Calculated properties

## La2PtPdP2 (P-6m2), neutral P vacancy (next to 3 Pt), 24-atom cell
GGA-PBEsol results
density of electronic states g(E) within roughly 0.4 eV on either side of the Fermi level: 0.429 states/eV per atom

## Ga4 In1 Ir1 Y1 (P4/mmm, no. 123), neutral In-on-Ga antisite defect, 28-atom host supercell
r²SCAN results
density of electronic states g(E) within roughly 0.4 eV on either side of the Fermi level: 0.277 states/eV per atom